First-principles data

CH3CHCHN(CH3)CH3 on Al-terminated Ni2Al3(10-11) | optB88-vdW//rev-vdW-DF2 (remark: the same calculation in rev-vdW-DF2 missed its lab check on binding energies) | ΔG_ads (harmonic approximation, 200 °C, 10 Pa) -0.79 eV | ΔG_ads (harmonic approximation, 300 °C, 10 Pa) -0.48 eV | ΔG_ads (harmonic approximation, 400 °C, 10 Pa) -0.17 eV
Al(N(CH3)2)2Cl adsorbed on Al/Cu-terminated η2-CuAl(001) (axes b < c < a) | r2SCAN+rVV10//rev-vdW-DF2 (remark: the same calculation in rev-vdW-DF2 missed its lab check on binding energies) | ΔG_ads (harmonic approximation, 200 °C, 10 Pa) -1.76 eV | ΔG_ads (harmonic approximation, 300 °C, 10 Pa) -1.43 eV | ΔG_ads (harmonic approximation, 400 °C, 10 Pa) -1.11 eV
AlH3(N(CH3)3) adsorbed on Al/Cu-terminated θ-CuAl2(101) | optB88-vdW//rev-vdW-DF2 (remark: the same calculation in rev-vdW-DF2 missed its lab check on binding energies; a bond is so stretched that an adsorbate may be little more than its pieces) | ΔG_ads (harmonic approximation, 200 °C, 10 Pa) 0.15 eV | ΔG_ads (harmonic approximation, 300 °C, 10 Pa) 0.42 eV | ΔG_ads (harmonic approximation, 400 °C, 10 Pa) 0.69 eV
CH3CH(CH3)NH2 adsorbed on Al-terminated NiAl(100) | optB88-vdW//rev-vdW-DF2 (remark: the same calculation in rev-vdW-DF2 missed its lab check on binding energies) | ΔG_ads (harmonic approximation, 200 °C, 10 Pa) -0.26 eV | ΔG_ads (harmonic approximation, 300 °C, 10 Pa) -0.01 eV | ΔG_ads (harmonic approximation, 400 °C, 10 Pa) 0.24 eV
cycloocta-1,5-diene on Rh(100), cod: 1,5-cyclooctadiene | optB88-vdW//rev-vdW-DF2 (remark: the same calculation in rev-vdW-DF2 missed its lab check on binding energies) | ΔG_ads (harmonic approximation, 200 °C, 10 Pa) -0.97 eV | ΔG_ads (harmonic approximation, 300 °C, 10 Pa) -0.68 eV | ΔG_ads (harmonic approximation, 400 °C, 10 Pa) -0.40 eV
CO on Al-terminated D0₂₃-ZrAl3(110) | optB88-vdW//rev-vdW-DF2 (remark: the same calculation in rev-vdW-DF2 missed its lab check on binding energies) | ΔG_ads (harmonic approximation, 200 °C, 10 Pa) 0.10 eV | ΔG_ads (harmonic approximation, 300 °C, 10 Pa) 0.33 eV | ΔG_ads (harmonic approximation, 400 °C, 10 Pa) 0.55 eV
CH3OH adsorbed on the (110) facet of tetragonal-phase MoSi2 terminated by molybdenum and silicon | rev-vdW-DF2 (remark: this method missed its lab check on binding energies) | ΔG_ads (harmonic approximation, 200 °C, 10 Pa) 0.32 eV | ΔG_ads (harmonic approximation, 300 °C, 10 Pa) 0.55 eV | ΔG_ads (harmonic approximation, 400 °C, 10 Pa) 0.78 eV
Ru(CO)4 adsorbed on Al/Ru-terminated RuAl(110) | optB88-vdW//rev-vdW-DF2 (remark: the same calculation in rev-vdW-DF2 missed its lab check on binding energies; a bond is so stretched that an adsorbate may be little more than its pieces; a ligand is bound by another atom than usual) | ΔG_ads (harmonic approximation, 200 °C, 10 Pa) -3.39 eV | ΔG_ads (harmonic approximation, 300 °C, 10 Pa) -3.05 eV | ΔG_ads (harmonic approximation, 400 °C, 10 Pa) -2.71 eV
MoOI adsorbed on Si-terminated Mo5Si3(110) | r2SCAN+rVV10//rev-vdW-DF2 (remark: the same calculation in rev-vdW-DF2 missed its lab check on binding energies) | ΔG_ads (harmonic approximation, 200 °C, 10 Pa) -3.88 eV | ΔG_ads (harmonic approximation, 300 °C, 10 Pa) -3.57 eV | ΔG_ads (harmonic approximation, 400 °C, 10 Pa) -3.27 eV
CH3CHCHN(CH3)CH3 adsorbed on Ni/Si-terminated NiSi(010) (axes b < a < c) | rev-vdW-DF2 (remark: this method missed its lab check on binding energies) | ΔG_ads (harmonic approximation, 200 °C, 10 Pa) -0.41 eV | ΔG_ads (harmonic approximation, 300 °C, 10 Pa) -0.10 eV | ΔG_ads (harmonic approximation, 400 °C, 10 Pa) 0.22 eV